monoclinic HfO2 in No. 14, H interstitial neighboring a N dopant on an O site (H_{i}–N_{O}), O site with 3 Hf ligands, mean bond length 2.08 Å, net spin moment 1 μB when the charge is +3 and 0 μB when it is +2, metastable geometry at charge +3 by HSE06 (remark: it has rearranged away from the named sites; one charge is never the lowest (negative U); the pair isn't bound at some charges; the host also self-traps holes; such energies were too low in their lab check) => vertical absorption energy for exciting a valence band electron to the defect at charge +3 2.00 eV